Simulation summary

GLLB-SC run on Se1 Te1 Zn2 [P3m1] finished: calculated bandgap = 1.00 eV; vs measured: ZnSe0.5Te0.5 (alloy, F-43m): band gap = 2.12 eV
LDA run on Li2AgBi [F-43m] finished: calculated bandgap = 0.00 eV